First-principles data

compound; space group; functional; electron effective mass along a direction 14° from [01−1] [m_0]; electron effective mass along a direction 4° from [1−1−1] [m_0]; electron effective mass along a direction 5° from [100] [m_0]
Tl4GeSiS6; P1; r²SCAN+rVV10; 0.29; 0.62; 1.2